Compound	Case	Theory	Remark	Segregation energy from the ninth atomic layer to the third atomic layer (between the dimer rows) (negative if favourable) [eV]
clean Ge(001)-2×1	neutral N atom on Ge's site, 1.28 nm² cell	r2SCAN+rVV10	this method missed its lab check; includes a rearrangement of the surface	0.12